{"formula": "NbSi₂ thermal ALD with alternating NbI₅ and Si₃H₈ pulses, NbI₅ first, on Si-terminated NbSi₂(101̄2)", "case": "doses: 10 Pa for 2 s then 100 Pa for 10 s, with 5 s purges", "xc": "a mean-field microkinetic model on optB88-vdW//rev-vdW-DF2 (worse than guessing on published processes)", "remark": "this model missed its lab check; saturation is unsure, as dense layers rebuild the surface; etching; that may be false, as this functional puts deposition too far uphill; the amount may depend on the film's assumed reach", "net growth per cycle of niobium at a deposition temperature of 300 °C [atoms/nm²]": -5.0, "net growth per cycle of silicon at a deposition temperature of 300 °C [atoms/nm²]": -10, "net growth per cycle of niobium at a deposition temperature of 400 °C [atoms/nm²]": -5.0, "net growth per cycle of silicon at a deposition temperature of 400 °C [atoms/nm²]": -10}